First-principles data

formula	space group	case	theory	remark	result
Co4 Fe3	R-3m, #166	+2.4% uniaxial strain parallel to [11-20]	LDA	-	c lattice constant 40.80 Å; density 9.851 g/cm³; average distance from each atom to its closest neighbor 2.373 Å; minimum first-shell distance around Fe 2.364 Å; first-shell Fe bond distance (max.) 2.440 Å; average transverse strain -0.525 %
Cr1 Te2	-	two-dimensional structure	PBEsol	not the ground state	work function 5.08 eV